DFT results

## Ba<sub>2</sub>SrTi<sub>3</sub>O<sub>9</sub> (Cmm2), -2.4% biaxial strain in the (010) plane
PET-OMat-S (machine-learned potential) results
E(ε) − E(0): 11.75 meV atom⁻¹
average in-plane normal stress (+ tensile, − compressive): -6.278 GPa